## wurtzite AlN, nearest-neighbor S_N–Ti_Al pair, charge +1, spin 1/2, about Cs symmetry, nucleus: Al with 4 N at 1.86 to 1.94 Å, 2.76 Å from the atom with the most spin, mean of 2 alike
PBEsol on HSE06 geometries results
∫(ρ↑ − ρ↓) dV over the atom's Voronoi cell: 0.014 electrons

## Al(CH₃O)Cl* → Al(CH₃O)* + Cl* step on Al-terminated D0₂₃-ZrAl₃(110)
RPBE//rev-vdW-DF2 results
activation energy from the adsorbed reactant: 0.73 eV

## amorphous Si₃N₄ with NH₂ and NH surface densities of 4.3 and 4.3 nm⁻², etch step (*N)3SiF + HF(g) → (*N)2SiF2 + *NH (HF breaking the Si-N back bond, with a neighbouring group of the surface as the proton's relay), at the Si that starts bonded to F at 1.61, N at 1.74, N at 1.74 and N at 1.75 Å, whose 1.74 Å bond breaks, 1.16 nm² cell
r2SCAN+rVV10 results
remark: one patch of a glass that a learned potential made; one site of one small amorphous model; the saddle covers only a later part of the step; the surface is metastable, as it has a lower form
zero-point energy correction to the TS energy with respect to the isolated reactants: 0.01 eV

## orthorhombic HfO₂ (hafnium oxide) (Pca2₁, No. 29), nearest-neighbor C_O–Zr_Hf pair, charge +1, spin 1/2, on the O site with 4 Hf at a mean 2.18 Å, about C1 symmetry, nucleus: Hf with 6 O at 2.02 to 2.35 Å and 1 C at 2.52 Å, 2.52 Å from the atom with the most spin
PBEsol on HSE06 geometries results
remark: the electron may be partly the host's own
∫(ρ↑ − ρ↓) dV over the atom's Voronoi cell: 0.039 electrons

## the reaction Mo(C6H6)2(g) + 2 SiH2I2(g) → MoSi2(s) + C6H6(g) + 3 C2H2(g) + 4 HI(g)
CCSD(T) with measured sublimation enthalpies and rev-vdW-DF2's formation energy of the solid results
ΔH_rxn(298 K): 5.20 eV

## Si–Si bond cleavage by aqueous NH₂O⁻ at the (100)-like SiHF-Si edge site of the H-terminated Si10 cage cluster, 3 further explicit waters, etchant at 1 mol/L, associative path
LC-ωPBE-D3(BJ)/SMD//B3LYP-D4 results
remark: this method missed its lab check; the change with temperature is unreliable; another path, with a much lower barrier, may be taken instead
log10 of the Eyring rate constant per bond (s⁻¹) at 80 °C and 1 M etchant: 4.2

## amorphous In-Ga-Zn oxide (In:Ga:Zn = 1:1:2), O atom (bonded to 4 Zn; 3.72 Å from the defect) at an O vacancy (charge +2; the missing O was bonded to 2 Ga and 1 Zn; nearest metals Zn at 2.6 Å, Ga at 2.9 Å, Ga at 3.0 Å, Zn at 3.1 Å and Zn at 3.2 Å)
LAK on r2SCAN geometries results
remark: such values missed their lab check; a learned potential made the glass; includes a lasting rearrangement of the glass
¹⁷O quadrupolar coupling constant C_Q: -2.54 MHz

## ligand-exchange pathway from Mo(C₂H₅)Cl₃ + Zn(C₂H₅)₂ to Mo(C₂H₅)₂Cl₂ + Zn(C₂H₅)Cl in the gas phase
ωB97M-V//ωB97X-D3(BJ) results
remark: not checked against measurements
enthalpy barrier at 298 K with respect to the free reactants on the triplet potential energy surface: -6.1 kJ mol⁻¹